First-principles data

formula  symmetry  method  remark  result
Ti5Ge4N3  R-3m  r2SCAN  -  bulk elastic modulus 167 GPa
BaCu2O4  Cmmm, no. 65  r²SCAN+rVV10  -  net spin moment 0.00 μB/atom
MgTe2O5  Pbcn, no. 60  r2SCAN  with most of the surface rearranged  Wulff-averaged surface energy 0.46 J m-2; fractional area of the dominant set of symmetry-equivalent faces on the Wulff polyhedron 56 %; flatness of the equilibrium crystal habit 1.49; elongation of the Wulff shape 1.07; Wulff shape sphericity Ψ 0.89; energy of formation for a particle 5 nanometres in size -1.546 eV/atom
Ca16Bi12Sc15NbS20(01-18)  R3m, no. 160  r2SCAN  on the Ca6Bi4Sc5S10 side of (01−18), next to Nb  H2 dissociation barrier starting from the gas-phase molecule at the r2SCAN level 0.05 eV; r2SCAN H2* dissociation barrier 0.38 eV; r²SCAN transition state energy for dissociative chemisorption of H2 0.05 eV